DFT results

r2SCAN+rVV10 run on bare Ru(0001) slab, tetrakis(dimethylamido)hafnium adsorbed on a full inhibitor layer of butylsilane (bound by SiH3(nBu) → SiC4H10* + H2; 6.3 per nm²), less one molecule per cell,, 1.57 nm² cell (remark: not checked against measurements; the reference layer relaxed to a lower form) finished: adsorption energy of the intact molecule, negative when bound = -0.63 eV
transition-state theory on ωB97M-V//r2SCAN+rVV10 run on amorphous HfO2 with 6.7 OH per nm², reaction O-[C3H9Si]* + Hf(OiPr)4 → O-Hf(OiPr)3* + [C3H9Si]OiPr (Hf(OiPr)4 = tetraisopropoxohafnium) at a full inhibitor layer of (dimethylamino)trimethylsilane (bound by SiMe3(NMe2) + H* → SiC3H9* + C2H7N; 2.5 per nm²), 1.19 nm² cell, gas at 10 Pa (remark: not checked against measurements; crowded by its periodic images; one patch of a glass that a learned potential made; with estimated vibrations) finished: log10 of the rate constant from the adsorbed state in s⁻¹ at 250 °C = -2.3
transition-state theory on optB88-vdW//r2SCAN+rVV10 run on W(110) with a (2×1) array of threefold-coordinated O adatoms at a coverage of 0.5 ML, reaction C4H9S* → C4H9* + S* at a full inhibitor layer of butanethiol (bound by BuSH → C4H9S* + ½ H2; 5.3 per nm²), 1.70 nm² cell (remark: r2SCAN+rVV10 missed its lab check on layers' densities and losses; a product that is written as adsorbed lies loose; the loss may only thin the layer; the product can fall back, so it assumes a further step that takes 1 s; the product is barely a minimum; the products may lie far above their lowest places; with estimated vibrations) finished: log10 of the net rate per site in s⁻¹ at 150 °C, for this reaction in the absence of competing ones = -10.4, log10 of the net rate per site in s⁻¹ at 250 °C, for this reaction in the absence of competing ones = -8.4, log10 of the net rate per site in s⁻¹ at 350 °C, for this reaction in the absence of competing ones = -7.0, log10 of the net rate per site in s⁻¹ at 450 °C, for this reaction in the absence of competing ones = -6.0
rev-vdW-DF2//r2SCAN+rVV10 run on bare Mo(110) slab, reaction [O]* + MoO2Cl2 → Cl* + [O]MoO2Cl* at a full inhibitor layer of acetic acid (bound by AcOH → C2H3O* + O* + ½ H2; 3.9 per nm²), 1.54 nm² cell (remark: not checked against measurements; what leaves is a radical) finished: reaction energy including product desorption, relative to the separated reactants = 3.74 eV
transition-state theory on optB88-vdW//r2SCAN+rVV10 run on pristine cubic TaN(100), distorted, reaction butanal → C4H7O* + H* (by C-H scission, on the surface's metal atoms), 1.54 nm² cell, gas at 10 Pa (remark: r2SCAN+rVV10 missed its lab check on sticking probabilities; a bond of the adsorbed molecule is much longer than in the gas; a lower path may exist; a structure isn't fully relaxed; assumes that the H is carried off; its electronic state is in doubt; the ideal slab's distortion is peculiar to this cell; with estimated vibrations) finished: log10 of the net rate per site in s⁻¹ at 150 °C, for this reaction in the absence of competing ones = 0.3, log10 of the net rate per site in s⁻¹ at 250 °C, for this reaction in the absence of competing ones = 2.9, log10 of the net rate per site in s⁻¹ at 350 °C, for this reaction in the absence of competing ones = 4.2, log10 of the net rate per site in s⁻¹ at 450 °C, for this reaction in the absence of competing ones = 4.4
transition-state theory on rev-vdW-DF2//r2SCAN+rVV10 run on SiC (4H polytype, (0001) surface, one H bound to each top Si), reaction Si-H* + Hf(NEtMe)4 → Si-Hf(NEtMe)3* + HNEtMe (Hf(NEtMe)4 = tetrakis(ethylmethylamido)hafnium), 1.56 nm² cell, gas at 10 Pa (remark: this method missed its lab check on sticking probabilities; a lower path may exist; on the hexagonally stacked one of this polytype's two terraces; the saddle may be that of another motion) finished: log10 of the net rate per site in s⁻¹ at 150 °C, for this reaction in the absence of competing ones = -20.1, log10 of the net rate per site in s⁻¹ at 250 °C, for this reaction in the absence of competing ones = -17.2, log10 of the net rate per site in s⁻¹ at 350 °C, for this reaction in the absence of competing ones = -15.3, log10 of the net rate per site in s⁻¹ at 450 °C, for this reaction in the absence of competing ones = -13.8
rev-vdW-DF2//r2SCAN+rVV10 run on H-passivated Si(110) with a single H bonded to every outermost Si atom, reaction Si-H* + MoCl5 → Si-Cl* + MoHCl4, 1.25 nm² cell (remark: not checked against measurements) finished: reaction energy to the adsorbed products, relative to the separated reactants = -0.57 eV, reaction energy including product desorption, relative to the separated reactants = -0.13 eV, energy required to desorb the gaseous product = 0.45 eV
transition-state theory on HSE06-D3(BJ)//r2SCAN+rVV10 run on amorphous SiO2 with 4.1 OH/nm², reaction O-[C3H9Si]* + Mo(MeCp)(CO)2(NO) → O-Mo(CO)2(NO)* + [C3H9Si]MeCp (Mo(MeCp)(CO)2(NO) = dicarbonyl(methylcyclopentadienyl)(nitrosyl)molybdenum) at a full inhibitor layer of (dimethylamino)trimethylsilane (bound by SiMe3(NMe2) + H* → SiC3H9* + C2H7N; 2.8 per nm²), 1.45 nm² cell, gas at 10 Pa (remark: not checked against measurements; from a constrained structure, not a true saddle; one patch of a glass that a learned potential made; the slab has a lower form; with estimated vibrations) finished: log10 of the rate constant from the adsorbed state in s⁻¹ at 250 °C = -29.5